According to ωB97X-D3(BJ), the transition state of the gas-phase oxidative addition Rh(CH2CHCH2)(CO)2 + N2H4 → Rh(CH2CHCH2)(NH2)2(CO)2 (singlet path) (remark: spin-contaminated) has a length of the breaking N–N bond of 2.01 Å, a MBO of the breaking N–N bond of 0.57, a Rh···N distance, shorter forming bond of 2.00 Å, a MBO(Rh-N), shorter forming bond of 0.64, a Rh-N bond distance, longer forming bond of 2.23 Å and a B_Mayer(Rh–N) for the longer forming bond of 0.53.